formula, space group, case, method, remark, formation energy [eV]
NbFeNiGa, I-4m2, "neutral Ni vacancy, relative to the pure elements, supercell of 32 atoms", DFT-PBEsol, -, 1.25
Sc₃Ag₃InSe₈, R-3m, "neutral interstitial Sc, relative to the pure elements, supercell of 30 atoms", DFT-HSE06, doubtful: it includes the strain energy of another functional's geometry, -5.13
NpNi2Si2, I4/mmm, "neutral Si vacancy, 40-atom cell, from the pure elements", SevenNet-l3i5 (machine-learned potential), -, 1.51
ZrCoSi₃, Cmmm, "neutral Co vacancy, relative to the pure elements, supercell of 50 atoms", DFT-r2SCAN, -, 1.47
WMoSSe3, P21/m, "neutral S-on-W antisite, 24-atom cell, from the pure elements", DFT (LDA), doubtful: it includes the strain energy of another functional's geometry, 4.69
Hf₄NiSi, P4/mcc, "neutral Hf-on-Ni antisite, relative to the pure elements, supercell of 24 atoms", DFT-r2SCAN, -, 2.40
CaIrNi, C2/m, "neutral Ca vacancy, relative to the pure elements, supercell of 36 atoms", r2SCAN+SOC, doubtful: it includes the strain energy of another functional's geometry, 2.62
NiCo2S4, Fd-3m, "neutral S-on-Ni antisite, 28-atom cell, from the pure elements", SevenNet-l3i5 (machine-learned potential), doubtful, 2.93
In₄GaAs₃Sb₂, Cm, "neutral In vacancy (site 4 of 4), relative to the pure elements, supercell of 30 atoms", DFT-PBEsol, doubtful, 2.65
TiSn2PtS8, P2/m, "neutral H interstitial, 24-atom cell, from the pure elements", r2SCAN+D3(BJ), -, 0.16
La2Au4Ga3Sb, P-4m2, "neutral Ga vacancy (5-fold site), 30-atom cell, from the pure elements", vdW-DF2, doubtful: it includes the strain energy of another functional's geometry, -0.55
Ca3Pt7Zn2, C2/m, "neutral Zn vacancy, 36-atom cell, from the pure elements", DFT-r2SCAN, -, 1.53
POF, P2₁, "neutral O vacancy, relative to the pure elements, supercell of 36 atoms", rVV10, -, 3.80
Cu2SnCl6, -, "neutral Cu vacancy in a sheet, 36-atom cell, from the pure elements", vdW-DF2, doubtful: it includes the strain energy of another functional's geometry, 0.74
CaLaPt₄, F-43m, "neutral Ca vacancy, relative to the pure elements, supercell of 24 atoms", DFT-r2SCAN, -, 1.64
SnGeSi₁₄, Cm, "neutral Cu interstitial, relative to the pure elements, supercell of 48 atoms", mBEEF, doubtful: it includes the strain energy of another functional's geometry, 1.55
Y2Co3AlGe4, P-4m2, "neutral Ge-on-Co antisite (5-fold site), 30-atom cell, from the pure elements", DFT-PBEsol, -, 0.69
ScIn₂GaO₆, Cm, "neutral interstitial O, relative to the pure elements, supercell of 30 atoms", MACE-MPA-0 (machine-learned potential), -, 1.12
HfZr₃WC₅, R3m, "neutral Hf-on-Zr antisite (site 2 of 3), relative to the pure elements, supercell of 30 atoms", PET-MAD-S 1.6 (machine-learned potential), "doubtful: the cells may differ in a second way, such as a distortion that only some of them made, so their differences needn't come from the stated change", -0.20
Ca₅CoO₆, C2/m, "neutral H interstitial, relative to the pure elements, supercell of 36 atoms", DFT-PBEsol, -, 0.16
Ta₂Mo, P-3m1, "neutral C interstitial, Ta-rich environment, 36 atoms per supercell", r2SCAN+SOC, doubtful: it includes the strain energy of another functional's geometry, -0.61
Zr₄GaN₃, P6₃/mmc, "neutral Ga vacancy, relative to the pure elements, supercell of 48 atoms", DFT-HSE06, doubtful: it includes the strain energy of another functional's geometry, 3.34
Ca₂Rh₄Sn₃Sb, P-4m2, "neutral Sn vacancy (4-fold site), relative to the pure elements, supercell of 30 atoms", DFT-HSE06, doubtful: it includes the strain energy of another functional's geometry, 1.80
Ca₂Pt₄CuSi₃, P-4m2, "neutral Ca-on-Si antisite (4-fold site), relative to the pure elements, supercell of 30 atoms", DFT-HSE06, doubtful: it includes the strain energy of another functional's geometry, 0.75